MgNi3 in P63/mmc, (0001) surface, 4.1 Å film; DFT (r2SCAN) (remark: doubtful); magnetic moment 0.42 μB/atom
Rh2Ti2Y in I4/mmm, no. 139; PET-OMAD-S (machine-learned potential); lowest optical phonon at the zone centre (negative if imaginary) 108.4 cm⁻¹
Hf6PtTe2 in P31m, no. 157, neutral Hf-on-Te antisite, 27-atom cell; OFR2; density of states within about 0.4 eV of the Fermi level 0.681 states/eV per atom
AlIn4P2Sb3 in C2, no. 5, (100) face, 4.9 Å film; hybrid DFT (HSE06) (remark: doubtful: the run may have ended in a false, metastable or unconverged electronic or spin state); electron affinity 4.35 eV